Simulation summary

When Na on Zn's site in wurtzite ZnO [P63mc] (charge -1, C3v symmetry) is calculated with HSE06 at r2SCAN's lattice, the average distance between the defect Na atom and 4 neighboring O atoms is 2.177 Å.